CCSD(T)//ωB97X-D3(BJ) predicts that the gas-phase dissociative electron attachment e⁻ + CrO2HEt → Cr(O)HEt⁻ + O (remark: not checked against measurements; some of this molecule's thresholds have a large triples correction) has a thermochemical threshold at 0 K of 4.21 eV.

transition-state theory on rev-vdW-DF2 on r2SCAN+rVV10 geometries predicts that one Ar atom in non-crystalline GeS2 (remark: not checked against measurements; a learned potential made the glass; uncertain by an order of magnitude or more; a real film may be far more permeable; in some cells the top is approximate, as no saddle converged, or what the saddle joins is unconfirmed, or the barrier is only a lower bound for its path) has a log10 P (P in mol m⁻¹ s⁻¹ Pa⁻¹, dilute gas, 25 °C, median of 5 cells) of -24.2, a log10 P (P in mol m⁻¹ s⁻¹ Pa⁻¹, dilute gas, 200 °C, median of 5 cells) of -20.3 and a log10 P (P in mol m⁻¹ s⁻¹ Pa⁻¹, dilute gas, 400 °C, median of 5 cells) of -18.4.

harmonic transition-state theory on RPBE//rev-vdW-DF2 gives the reaction CCCCC* → CCCC* + C* on Ni/Si-terminated NiSi(111) (remark: the surface itself rearranges) a log10 of the forward rate coefficient in s⁻¹ at 200 °C of -7.0, a log10 of the forward rate coefficient in s⁻¹ at 300 °C of -3.4, a log10 of the forward rate coefficient in s⁻¹ at 400 °C of -0.8 and a log10(k_rev/s⁻¹) at 300 °C, per site at unit coverages of -3.4.

PBEsol on rescaled r2SCAN geometries gives interstitial C (C_i) in nickel monoaluminide (NiAl) [Pm-3m, no. 221] (most stable site, C taken from diamond) (remark: not checked against measurements) a dissolution energy neglecting zero-point vibrations of 3.01 eV.

PW6B95-D3(BJ)//ωB97X-D3(BJ) gives the gas-phase oxidative addition IrCp + SiH2Cl2 → IrH(SiHCl2)Cp (remark: the same calculation in ωB97M-V missed its lab check on transition metals' reaction enthalpies; strong spin-orbit coupling is left out) a ΔH_rxn at 298 K of -356.1 kJ mol⁻¹.

ωB97M-V//ωB97X-D3(BJ) gives the gas-phase dissociative electron attachment e⁻ + SiCl2(NHtBu) → SiCl(NHtBu)⁻ + Cl (remark: not checked against measurements) a thermochemical threshold at 0 K of 2.48 eV.

HSE06 on r2SCAN geometries gives an In atom (bonded to 5 O; to 6 O without the defect; 3.10 Å from the defect) at an O vacancy holding two H (charge 0; as two H on metals; the missing O was bonded to 4 In; nearest metals In at 2.1 Å, In at 2.2 Å, In at 2.6 Å, In at 2.6 Å and In at 3.3 Å) in amorphous oxide with a metal composition of In:Ga:Zn = 4:2:3 (remark: such values missed their lab check, which had only other elements; a learned potential made the glass) a ¹¹⁵In NQCC (C_Q) of -350 MHz.

PBE0-D3(BJ)//ωB97X-D3(BJ) predicts that the gas-phase dissociative ionization e⁻ + BMe2F → BMeF⁺ + CH3 + 2 e⁻ (remark: not checked against measurements) has a thermochemical threshold at 0 K of 11.40 eV.